DFT results

Q: What does r2SCAN give for the N-S pair (interstitial N and S on Ru's site) in Ru (space group P63/mmc) (96-site supercell, 3.66 Å apart, sharing no host neighbours, N beside 6 Ru) (remark: not checked against measurements; the interaction reaches far, so further shells and periodic images may matter)?
A: The binding energy (positive for attraction) is 0.275 eV.

Task: estimate the RPBE on rescaled r²SCAN geometries result for the F_Mo–H_i pair (with F off-center) in Mo (molybdenum) (space group Im-3m, no. 229) (periodic simulation cell of 108 sites) (remark: not checked against measurements; may include binding to the vacancy beside F; the interaction reaches far, so further shells and periodic images may matter).
Answer: binding energy Eb in the most energetically favorable arrangement identified (positive values indicate attraction) 0.904 eV

Q: What does RPBE on rescaled r²SCAN geometries give for the Cu-Cu pair (Cu on Ru's site) in RuAl (space group Pm-3m) (CsCl type structure, 108-site supercell) (remark: not checked against measurements)?
A: The binding energy Eb in the most energetically favorable arrangement identified (positive values indicate attraction) is 0.019 eV.